Calculations on Pb3Ti2SnO9 (Cm) with r2SCAN yield a computed bandgap of 2.71 eV.
Calculations on a sheet of ZrSnS3Se (Pmn21) (1 layer) with HSE06+D3 (remark: doubtful) yield an electron affinity χ of 5.98 eV.
With OFR2, we obtain for the neutral Cu_Sb defect in Cu₃SbTe₄ (I4̄2m) (simulation box of 40 atoms) a density of states N(E) averaged over approximately E_F ± 0.4 eV of 0.487 states/eV per atom.
With HSE06, we obtain for the (11-20) surface of NiAgBi2 (P-3m1) (12.9 Å film) a computed bandgap of 0.00 eV.
Calculations on Pb substituting for Bi in Ba2SnBiO6 (Fm-3m) (1 in 4) with HSE06 yield a substitutional energy of 0.07 eV.
With LDA, we obtain for Nb₃MoRu₂(010) surface (Cmmm) (13.4 Å thin film) a workfunction of 4.38 eV.
With r²SCAN+SOC, we obtain for Lu substituting for Zr (site 1 of 4) in Zr5Te6 (P-3m1) (1 in 15) a density of states N(E) averaged over approximately E_F ± 0.4 eV of 0.594 states/eV per atom.
Calculations on Nb₆IrSn (Pm3̄) with r2SCAN yield an a-axis lattice constant of 5.219 Å.
Calculations on the neutral Va_Al defect in Ta₂PdAl₃ (P6₃/mmc) (36-atom cell, μ_i = μ_i(pure element)) with r2SCAN yield a defect formation energy of 3.03 eV.
With PBEsol+DMFT, we obtain for BaFe₂Se₄ (I4/m) (remark: not the ground state) a maximum dynamically screened moment of a d shell in the paramagnetic state of 1.187 μB, a largest unscreened (instantaneous) d-shell local moment of 2.129 μB and a QP mass enhancement of 2.485.
Calculations on the (100) surface of AcOBr (P4/nmm) (6.4 Å film) with HSE06 yield a VBM depth below vacuum of 5.82 eV.
With MACE-MPA-0 (machine-learned potential), we obtain for CaPt₄Ge₂(001) surface (P4₂/mnm) (3.9 Å thin film) a surface energy σ of 1.19 J/m2.
Calculations on HfCo₄Al₃ (P4/mmm) with PBEsol yield an a-axis lattice constant of 4.104 Å and a unit cell dimension c of 5.826 Å.
Calculations on the (10-10) surface of ScZnIn (P-62m) (19.7 Å film) with HSE06 yield a computed bandgap of 0.00 eV.
Calculations on the neutral Va_Ge defect in Sc₂GeSe (R3̄m) (28-atom cell, μ_i = μ_i(pure element)) with HSE06 (remark: doubtful: it includes the strain energy of another functional's geometry) yield a defect formation energy of 2.13 eV.
With SevenNet-l3i5 (machine-learned potential), we obtain for the Ir_W defect in tungsten monoboride (C2/c) (on 1 of 14 sublattice sites) a substitutional energy of 0.92 eV.